Simulation summary

Crystal & Symmetry & Case & Theory & Result \\
\hline
ScSb$_2$O$_4$Cl & P4/mmm & on the lattice of LuSb2O4Cl & DFT (PBEsol) & shear modulus (Hill average) 43.48 GPa; Young's modulus (Hill average) 109.0 GPa; elastic constant C11 180.8 GPa; elastic constant C12 101.5 GPa; elastic constant C13 24.01 GPa \\
NaCu2LaAs2 & P-3m1 & - & PET-OMAD-S (machine-learned potential) & shear modulus (Hill average) 34.00 GPa; Young's modulus (Hill average) 82.61 GPa; elastic constant C11 143.7 GPa; elastic constant C12 37.73 GPa; elastic constant C13 23.06 GPa; elastic constant C33 46.98 GPa \\
orthorhombic Ti-Ta-Ir compound Ti$_2$TaIr & #40 & - & PET-MAD-S 1.6 (machine-learned potential) & shear modulus (Hill average) 67.23 GPa; Young's modulus (Hill average) 177.8 GPa; Poisson's ratio (Hill average) 0.323; longitudinal speed of sound in a polycrystal 4.607 km/s; transverse speed of sound in a polycrystal 2.358 km/s; elastic Debye temperature 311.5 K \\
CsZn4P3 & R-3m & - & DFT (PBEsol) & shear modulus (Hill average) 33.85 GPa; Young's modulus (Hill average) 84.49 GPa; elastic constant C11 121.5 GPa; elastic constant C12 39.66 GPa; elastic constant C13 23.38 GPa \\
orthorhombic AuI (aurous iodide) & #63 & - & PET-OMAD-S+D3(BJ) (machine-learned potential) & shear modulus (Hill average) 13.54 GPa; Young's modulus (Hill average) 34.53 GPa; Poisson's ratio (Hill average) 0.275 \\
monoclinic Ca$_2$LaInCu$_2$Se$_6$ & #6 & - & SevenNet-l3i5 (machine-learned potential) & shear modulus (Hill average) 16.95 GPa; Young's modulus (Hill average) 44.97 GPa; Poisson's ratio (Hill average) 0.327; longitudinal speed of sound in a polycrystal 3.571 km/s; transverse speed of sound in a polycrystal 1.812 km/s; elastic Debye temperature 206.6 K \\
trigonal AlGa$_3$AsSb$_3$ & #156 & - & PET-OMat-S (machine-learned potential) & shear modulus (Hill average) 28.47 GPa; Young's modulus (Hill average) 71.08 GPa; Poisson's ratio (Hill average) 0.248; Vickers hardness (empirical estimate) 4.299 GPa; longitudinal speed of sound in a polycrystal 4.161 km/s; transverse speed of sound in a polycrystal 2.408 km/s \\
Ga5N2As2Sb & R3m & - & PET-OMAD-S (machine-learned potential) & shear modulus (Hill average) 29.41 GPa; Young's modulus (Hill average) 78.30 GPa; elastic constant C11 109.3 GPa; elastic constant C12 61.52 GPa; elastic constant C13 49.26 GPa; elastic constant C33 162.2 GPa \\
orthorhombic tungsten manganese gallium boride WMn$_2$GaB$_4$ & #47 & - & DFT (PBEsol) & shear modulus (Hill average) 122.4 GPa; Young's modulus (Hill average) 315.1 GPa; Poisson's ratio (Hill average) 0.287; longitudinal speed of sound in a polycrystal 6.623 km/s; transverse speed of sound in a polycrystal 3.620 km/s; elastic Debye temperature 577.0 K \\
rhombohedral hafnium gallium sulfide HfGaS$_2$ & #166 & - & MACE-MPA-0 (machine-learned potential) & shear modulus (Hill average) 14.74 GPa; Young's modulus (Hill average) 35.87 GPa; elastic constant C11 85.98 GPa; elastic constant C12 28.27 GPa; elastic constant C13 -0.30 GPa; elastic constant C33 20.02 GPa \\
As1 I6 In1 K2 & R3, no. 146 & - & PET-OMAD-S (machine-learned potential) & shear modulus (Hill average) 6.06 GPa; Young's modulus (Hill average) 15.79 GPa; elastic constant C11 21.95 GPa; elastic constant C12 11.13 GPa; elastic constant C13 9.66 GPa; elastic constant C33 16.43 GPa \\
monoclinic La-Ag-Pd-Sn compound La$_4$AgPdSn$_8$ & #8 & - & MACE-MPA-0 (machine-learned potential) & shear modulus (Hill average) 30.04 GPa; Young's modulus (Hill average) 77.46 GPa; Poisson's ratio (Hill average) 0.289; longitudinal speed of sound in a polycrystal 3.716 km/s; transverse speed of sound in a polycrystal 2.023 km/s; elastic Debye temperature 221.8 K \\
rhombohedral Cu-In-Sn compound Cu$_3$In$_2$Sn$_3$ & #166 & - & MACE-MPA-0 (machine-learned potential) & shear modulus (Hill average) 12.35 GPa; Young's modulus (Hill average) 34.52 GPa; elastic constant C11 62.63 GPa; elastic constant C12 46.19 GPa; elastic constant C13 53.37 GPa; elastic constant C33 94.77 GPa \\
triclinic AgFeClBr$_3$ & #1 & - & MACE-MPA-0 (machine-learned potential) & shear modulus (Hill average) 2.51 GPa; Young's modulus (Hill average) 6.42 GPa; Poisson's ratio (Hill average) 0.278; longitudinal speed of sound in a polycrystal 1.533 km/s; transverse speed of sound in a polycrystal 0.850 km/s; elastic Debye temperature 86.21 K \\
tetragonal Zr-Cr-Au compound Zr$_2$CrAu & #123 & - & MACE-MPA-0 (machine-learned potential) & shear modulus (Hill average) 30.18 GPa; Young's modulus (Hill average) 82.57 GPa; elastic constant C11 160.3 GPa; elastic constant C12 61.95 GPa; elastic constant C13 93.86 GPa; elastic constant C33 118.3 GPa \\
rhombohedral InGa$_2$BP$_4$ & #160 & - & PET-OMat-S (machine-learned potential) & shear modulus (Hill average) 43.73 GPa; Young's modulus (Hill average) 110.6 GPa; elastic constant C11 128.6 GPa; elastic constant C12 46.79 GPa; elastic constant C13 43.82 GPa; elastic constant C33 187.2 GPa \\
rhombohedral Hg$_3$S$_2$Se & #160 & - & Stillinger-Weber (force field) & shear modulus (Hill average) 22.21 GPa; Young's modulus (Hill average) 59.55 GPa; elastic constant C11 94.01 GPa; elastic constant C12 49.07 GPa; elastic constant C13 44.29 GPa; elastic constant C33 97.94 GPa \\
orthorhombic Nb-W-Co-Cu compound Nb$_2$WCo$_4$Cu & #47 & - & PET-OMat-S (machine-learned potential) & shear modulus (Hill average) 86.88 GPa; Young's modulus (Hill average) 228.6 GPa; Poisson's ratio (Hill average) 0.316; longitudinal speed of sound in a polycrystal 5.521 km/s; transverse speed of sound in a polycrystal 2.866 km/s; elastic Debye temperature 404.8 K \\
orthorhombic Cr-Ni compound CrNi$_3$ & #59 & - & PET-OMat-S (machine-learned potential) & shear modulus (Hill average) 92.59 GPa; Young's modulus (Hill average) 237.2 GPa; Poisson's ratio (Hill average) 0.281; longitudinal speed of sound in a polycrystal 5.913 km/s; transverse speed of sound in a polycrystal 3.263 km/s; elastic Debye temperature 488.4 K \\
trigonal lead magnesium tin sulfide PbMgSnS$_3$ & #156 & - & PET-OMAD-S (machine-learned potential) & shear modulus (Hill average) 26.26 GPa; Young's modulus (Hill average) 68.99 GPa; elastic constant C11 90.65 GPa; elastic constant C12 37.83 GPa; elastic constant C13 51.60 GPa; elastic constant C33 93.97 GPa \\
InTaO4 & Cmcm & - & DFT (r2SCAN) & shear modulus (Hill average) 37.62 GPa; Young's modulus (Hill average) 96.90 GPa; Poisson's ratio (Hill average) 0.288; longitudinal speed of sound in a polycrystal 4.331 km/s; transverse speed of sound in a polycrystal 2.364 km/s \\
trigonal BiGaSeO$_6$ & #149 & in the BiGaTeO$_6$ lattice & hybrid DFT (HSE06) & shear modulus (Hill average) 57.19 GPa; Young's modulus (Hill average) 147.5 GPa; elastic constant C11 228.6 GPa; elastic constant C12 105.0 GPa; elastic constant C13 59.25 GPa; elastic constant C33 170.0 GPa \\
InAl2P3 & Imm2 & - & DFT (PBEsol) & shear modulus (Hill average) 40.79 GPa; Young's modulus (Hill average) 104.6 GPa; Poisson's ratio (Hill average) 0.282; Vickers hardness (empirical estimate) 6.159 GPa; longitudinal speed of sound in a polycrystal 6.377 km/s \\
Sn3Si13 & R3m & - & PET-OMat-S (machine-learned potential) & shear modulus (Hill average) 45.88 GPa; Young's modulus (Hill average) 113.5 GPa; elastic constant C11 137.9 GPa; elastic constant C12 39.73 GPa; elastic constant C13 35.29 GPa; elastic constant C33 152.0 GPa \\
Co2Pd2GaSb & P-6m2 & - & MACE-MPA-0 (machine-learned potential) & shear modulus (Hill average) 41.14 GPa; Young's modulus (Hill average) 113.2 GPa; elastic constant C11 233.1 GPa; elastic constant C12 141.3 GPa; elastic constant C13 102.3 GPa; elastic constant C33 220.5 GPa \\
hexagonal cesium scandium sulfide CsScS$_2$ & #194 & in the CsTmS$_2$ lattice & DFT (r2SCAN) & shear modulus (Hill average) 23.63 GPa; Young's modulus (Hill average) 57.39 GPa; elastic constant C11 65.57 GPa; elastic constant C12 18.43 GPa; elastic constant C13 14.01 GPa \\
ScCuHf2N4 & Cmcm & - & PET-OMat-S (machine-learned potential) & shear modulus (Hill average) 81.20 GPa; Young's modulus (Hill average) 212.6 GPa; Poisson's ratio (Hill average) 0.309; longitudinal speed of sound in a polycrystal 5.621 km/s; transverse speed of sound in a polycrystal 2.954 km/s; elastic Debye temperature 434.1 K \\
monoclinic PbGeAs$_2$O$_8$ & #12 & in the BaGeAs$_2$O$_8$ lattice & SevenNet-l3i5 (machine-learned potential) & shear modulus (Hill average) 32.47 GPa; Young's modulus (Hill average) 80.30 GPa; Poisson's ratio (Hill average) 0.236; longitudinal speed of sound in a polycrystal 4.251 km/s; transverse speed of sound in a polycrystal 2.497 km/s; elastic Debye temperature 335.5 K \\
orthorhombic gold indium sulfide AuInS$_2$ & #33 & - & PET-OMat-S (machine-learned potential) & shear modulus (Hill average) 12.45 GPa; Young's modulus (Hill average) 30.66 GPa; Poisson's ratio (Hill average) 0.231; longitudinal speed of sound in a polycrystal 2.454 km/s; transverse speed of sound in a polycrystal 1.451 km/s; elastic Debye temperature 160.7 K \\
tetragonal strontium vanadium cobalt phosphide SrVCoP$_2$ & #119 & - & MACE-MPA-0 (machine-learned potential) & shear modulus (Hill average) 31.43 GPa; Young's modulus (Hill average) 81.98 GPa; elastic constant C11 127.9 GPa; elastic constant C12 46.44 GPa; elastic constant C13 50.27 GPa; elastic constant C33 86.85 GPa \\
RbAgHgS2 & I-4m2 & - & PET-OMAD-S (machine-learned potential) & shear modulus (Hill average) 11.45 GPa; Young's modulus (Hill average) 30.38 GPa; elastic constant C11 64.43 GPa; elastic constant C12 16.50 GPa; elastic constant C13 17.40 GPa; elastic constant C33 38.49 GPa \\
NaScBi2O6 & R3 & - & SevenNet-0 (machine-learned potential) & shear modulus (Hill average) 37.95 GPa; Young's modulus (Hill average) 99.13 GPa; elastic constant C11 152.5 GPa; elastic constant C12 73.19 GPa; elastic constant C13 56.91 GPa; elastic constant C33 106.0 GPa \\